Simulation summary

Calculations on rhombohedral ordered In$_{0.2}$Sc$_{0.2}$Al$_{0.6}$N (#160) (+2.4% uniaxial strain along [0001]) with r²SCAN+D3(BJ)+SOC yield a computed min. direct gap of 1.730 eV.
With optB88-vdW, we obtain for rhombohedral Pb3 Se1 Sn2 Te4 (#166) (+0.8% biaxial strain in the (11-20) plane) a computed min. direct gap of 0.444 eV.
Calculations on rhombohedral ordered Mg$_{0.4}$Zn$_{0.6}$Se (#160) with DD-r²SCANH+SOC yield a computed min. direct gap of 3.130 eV.
Calculations on monoclinic ordered AuIn$_{0.5}$Al$_{0.5}$SSe (#5) with r²SCANh yield a computed min. direct gap of 2.790 eV.